melt-quenched amorphous 60.8HfO₂–28.7SiO₂–10.5Al₂O₃ (mol%) | r2SCAN meta-GGA (remark: a learned potential made the glass) | zero-frequency dielectric constant: 11.5
melt-quenched amorphous As₂₃Sb₂₃Ge₁₄S₄₀ | r2SCAN meta-GGA (remark: a learned potential made the glass) | zero-frequency dielectric constant: 14.3